First-principles data

| formula | space group | system | functional | remark | result |
|---|---|---|---|---|---|
| Ba2SrNa | F-43m, #216 | - | DFT (r2SCAN) | - | density of electronic states g(E) within roughly 0.2 eV on either side of the Fermi level 1.444 states/eV per atom; intraband plasma frequency ωp (isotropic average) 2.689 eV; mean ρ0 × λ over crystal directions 20.10 10⁻¹⁶ Ω m² |
| MgNaN | Ama2, #40 | - | vdW-DF3-opt1 | - | density of electronic states g(E) within roughly 0.2 eV on either side of the Fermi level 0.252 states/eV per atom |
| MgAl2Se4 | P-42m, #111 | - | DFT (PBEsol) | - | arithmetic mean of the Voigt and Reuss shear moduli 19.16 GPa; Hill-averaged Young's modulus 49.72 GPa; elastic stiffness c11 61.18 GPa; elastic stiffness c12 45.63 GPa; elastic stiffness c13 27.30 GPa; elastic stiffness c33 52.64 GPa |
| SrHg2Al2 | I4/mmm, #139 | - | HSE12s | - | atomic volume 23.6 A^3/atom |
| AuCuIn4 | P4/mmm, #123 | -0.5% biaxial strain in the (110) plane | hybrid DFT (HSE06) | - | calculated Eg 0.00 eV |
| NiZnAl | Pmmm, #47 | - | DFT (PBEsol) | - | polycrystalline transverse sound velocity 3.279 km/s; elastic Debye temperature θD 444.6 K |
| CsInI2 | C2/c, #15 | - | DFT-LDA | doubtful: it relaxed to a cell whose proportions differ from the given one's by over 8% | atomic volume 44.6 A^3/atom |
| GaAlN2 | P4/nmm, #129 | - | DFT (r2SCAN) | - | lowest zone-centre optic mode frequency (negative when imaginary) 162.8 cm^-1; average lattice thermal conductivity at room temperature 20.35 W/mK; 300 K lattice thermal conductivity (LTC) transverse to the c axis 22.30 W/mK; phonon thermal conductivity along the c-axis at room temperature 16.46 W/mK; mean κ_lat of the monoisotopic crystal at room temperature 20.47 W/mK |
| Mg3PtZn2 | P4/mmm, #123 | - | DFT (PBEsol) | - | ΔHf -0.33 eV/atom |
| CaZrN2 | R-3m | at 8 GPa | PBEsol on HSE06 bands + SOC | - | μn (directional avg., T = 300 K) 425.3 cm²/Vs; basal-plane component of the electron mobility tensor at room temperature 433.5 cm²/Vs; electron mobility along the c axis at room temperature 408.9 cm²/Vs; directionally averaged hole mobility at room temperature 201.8 cm²/Vs; basal-plane hole mobility at room temperature 238.8 cm²/Vs; hole mobility μh along [001] at room temperature 127.7 cm²/Vs |
| Ba2Au3Ga | Pmm2, #25 | - | MS0 | - | ΔHf -0.75 eV/atom |
| Nb3V2Cr | Cmmm, #65 | +2.4% biaxial strain in the (001) plane | DFT (PBEsol) | without LO-TO splitting | maximum zone-center phonon frequency (no LO-TO splitting) 262 cm^-1 |
| AlRh6Si4 | P-6m2, #187 | - | DFT (PBEsol) | - | ΔHf -0.79 eV/atom |
| Hg2Be3S3Te2 | R3m, #160 | - | MACE-MPA-0 (machine-learned potential) | - | arithmetic mean of the Voigt and Reuss shear moduli 17.06 GPa; Hill-averaged Young's modulus 45.94 GPa; elastic stiffness c11 66.86 GPa; elastic stiffness c12 39.18 GPa; elastic stiffness c13 36.69 GPa; elastic stiffness c33 93.82 GPa |
| Pb4SSe2Te | R3m, #160 | at 1.5 GPa | GFN1-xTB (tight binding) | without LO-TO splitting | maximum zone-center phonon frequency (no LO-TO splitting) 272 cm^-1 |
| CaSc2ZrO6 | R3, #146 | at 5 GPa | r²SCAN+D3(BJ) | - | static dielectric constant ε0 15.8 |